First-principles data

SiH3SiH* → SiH3* + SiH* on the Si-terminated (10-11) surface of hexagonal MoSi2; harmonic transition-state theory on RPBE//rev-vdW-DF2 (remark: an earlier saddle may be higher); log10 of the backward rate constant in s⁻¹ (300 °C, per site at unit coverages): 4.3
conversion of adsorbed RhCl3 and adsorbed aluminum into adsorbed RhCl2 and adsorbed AlCl on Rh(111); harmonic transition-state theory on r2SCAN+rVV10//rev-vdW-DF2 (remark: the same calculation in rev-vdW-DF2 missed its lab check on barriers; a lower minimum than the products' lies just after the saddle; no saddle, as the path falls straight to the products; the slab's lower magnetic state isn't used); log10 of the backward rate constant in s⁻¹ (300 °C, per site at unit coverages): 4.3
dissociation of adsorbed Ta(CH3)3Cl2 into adsorbed Ta(CH3)2Cl2 and CH3 on the Si-terminated TaSi2(10-12) surface; harmonic transition-state theory on r2SCAN+rVV10//rev-vdW-DF2 (remark: the same calculation in rev-vdW-DF2 missed its lab check on barriers; the surface itself rearranges); log10 of the backward rate constant in s⁻¹ (300 °C, per site at unit coverages): -0.9
reaction Al(CH3CH(CH3)O)(C2H5)2* → Al(CH3CH(CH3)O)(C2H5)* + C2H5* on Al-terminated Al3Ti(110); harmonic transition-state theory on RPBE//rev-vdW-DF2 (remark: no saddle, as the path falls straight to the products; a reactant or product has no intact minimum); log10 of the backward rate constant in s⁻¹ (300 °C, per site at unit coverages): 7.7
Mo(HI)(NH)* → Mo(NH)* + HI* on the Mo/N-terminated β-Mo2N(001) surface; harmonic transition-state theory on r2SCAN+rVV10//rev-vdW-DF2 (remark: the same calculation in rev-vdW-DF2 missed its lab check on barriers; the program warned about an electronic state); log10 of the backward rate constant in s⁻¹ (300 °C, per site at unit coverages): 10.6
the reaction Ni(PF3)3* → Ni(PF3)2* + PF3* on Ni-terminated δ-Ni2Si(100) (axes b < a < c); harmonic transition-state theory on r2SCAN+rVV10//rev-vdW-DF2 (remark: the same calculation in rev-vdW-DF2 missed its lab check on barriers; a reactant or product has no intact minimum); log10 of the backward rate constant in s⁻¹ (300 °C, per site at unit coverages): 5.9
the reaction Al(CH3)3* + RuF5* → Al(CH3)3F* + RuF4* on Ru(0001); harmonic transition-state theory on optB88-vdW//rev-vdW-DF2 (remark: the same calculation in rev-vdW-DF2 missed its lab check on barriers; a bond is so stretched that an adsorbate may be little more than its pieces; a pose with a barely broken bond is lower; a lower path, on which other bonds change too, may exist; no saddle, as the path falls straight to the products; further bonds break past the saddle); log10 of the backward rate constant in s⁻¹ (300 °C, per site at unit coverages): -6.0
Langmuir–Hinshelwood reaction between Al(CH3CH(CH2)CH3)2* and TiBr4* giving Al(CH3CH(CH2)CH3)2Br* and TiBr3* on an Al-terminated γ-TiAl(110) slab; harmonic transition-state theory on r2SCAN+rVV10//rev-vdW-DF2 (remark: the same calculation in rev-vdW-DF2 missed its lab check on barriers; the energy of spin polarization is rev-vdW-DF2's; the program warned about an electronic state; close to its periodic image, so may depend on the cell's size; the slab's lower magnetic state isn't used); log10 of the backward rate constant in s⁻¹ (300 °C, per site at unit coverages): 11.9
TiSi(210) surface reaction SiBrI3* → SiBrI2* + I* (Si-terminated slab, cell edges b < c < a); harmonic transition-state theory on r2SCAN+rVV10//rev-vdW-DF2 (remark: the same calculation in rev-vdW-DF2 missed its lab check on barriers; it probably has a faster way to split; further bonds break past the saddle); log10 of the backward rate constant in s⁻¹ (300 °C, per site at unit coverages): 3.4; log10 of the reaction probability per collision from the gas (300 °C): 0.0
CH3N(CH3)CH2CH(CH2)O_ads → CH3N(CH3)CH2CHCH2_ads + O_ads on aluminum-terminated theta-phase CuAl2(001); harmonic transition-state theory on optB88-vdW//rev-vdW-DF2 (remark: the same calculation in rev-vdW-DF2 missed its lab check on barriers); log10 of the backward rate constant in s⁻¹ (300 °C, per site at unit coverages): -0.4
H2* dissociation to 2 H* on C6H6/Mo(110) at a coverage of 2.3 C6H6/nm², surface cell area 1.75 nm²; harmonic transition-state theory on optB88-vdW//rev-vdW-DF2 (remark: the same calculation in rev-vdW-DF2 missed its lab check on clean surfaces' barriers); log10 of the backward rate constant in s⁻¹ (300 °C, per site at unit coverages): 5.3; log10 of the reaction probability per collision from the gas (300 °C, if the layer doesn't block it): 0.0
the reaction Al(CH3CH(CH2)CH3)3Cl* → Al(CH3CH(CH2)CH3)2Cl* + CH3CH(CH2)CH3* on Al/Ir-terminated IrAl(110); harmonic transition-state theory on RPBE//rev-vdW-DF2 (remark: an adsorbate has partly split; the path may not begin at the reactant's pose; DFT didn't follow the whole path); log10 of the backward rate constant in s⁻¹ (300 °C, per site at unit coverages): 0.9
decomposition of surface-bound W(CH3)6 to surface-bound W(CH3)5 and CH3 on silicon-terminated tetragonal WSi2(112); harmonic transition-state theory on RPBE//rev-vdW-DF2; log10 of the backward rate constant in s⁻¹ (300 °C, per site at unit coverages): 2.8; log10 of the reaction probability per collision from the gas (300 °C): -7.7
*CH3O → *CH3 + *O on C54-TiSi2(111) (Si-terminated); harmonic transition-state theory on optB88-vdW//rev-vdW-DF2 (remark: the same calculation in rev-vdW-DF2 missed its lab check on barriers; a lower minimum than the products' lies just after the saddle); log10 of the backward rate constant in s⁻¹ (300 °C, per site at unit coverages): -6.5
the reaction Ni(tmeda)Cl* + Al(CH3)3Cl* → Ni(tmeda)(CH3)Cl* + Al(CH3)2Cl* on Al/Ni-terminated NiAl(110), tmeda: tetramethylethylenediamine; harmonic transition-state theory on r2SCAN+rVV10//rev-vdW-DF2 (remark: the same calculation in rev-vdW-DF2 missed its lab check on barriers; a bond is so stretched that an adsorbate may be little more than its pieces; the barrier may be far too high, as the path may not begin at the reactant's lowest pose; only an estimate, as no saddle converged; further bonds break past the saddle); log10 of the backward rate constant in s⁻¹ (300 °C, per site at unit coverages): -7.5
dissociation of SiCl3N(C(CH3)(NCH3))(CH3)* into Me-amd* and SiCl3* on the Si-terminated IrSi(011) surface (axes b < a < c), Me-amd: N,N'-dimethylacetamidinate; harmonic transition-state theory on r2SCAN+rVV10//rev-vdW-DF2 (remark: the same calculation in rev-vdW-DF2 missed its lab check on barriers; only an estimate, as no saddle converged); log10 of the backward rate constant in s⁻¹ (300 °C, per site at unit coverages): -9.0; log10 of the reaction probability per collision from the gas (300 °C): 0.0